Computed values

With rev-vdW-DF2, we obtain for the splitting of surface-bound HI into hydrogen and iodine adatoms on the (111) face of rhodium already carrying 3.0 CH2CHCH2 per square nanometer (cell cross-section 1.01 nm^2) (remark: this method missed its lab check on clean surfaces' barriers; any barrier to entering the layer is left out; the saddle is mainly another motion than the bond's breaking) an energy of the transition state relative to the gas-phase reactant of -0.51 eV.
Calculations on Mo((CH3)3CN)2Cl2* → Mo((CH3)3CN)Cl2* + (CH3)3CN* over Mo(110) at 24.0 preadsorbed B per nm² (cell cross-section 1.75 nm^2) with optB88-vdW//rev-vdW-DF2 (remark: the same calculation in rev-vdW-DF2 missed its lab check on clean surfaces' barriers; the barrier may be far too high, as the path may not begin at the reactant's lowest pose; the search may have missed a lower arrangement of the layer) yield an energy of the transition state relative to the gas-phase reactant of -1.32 eV.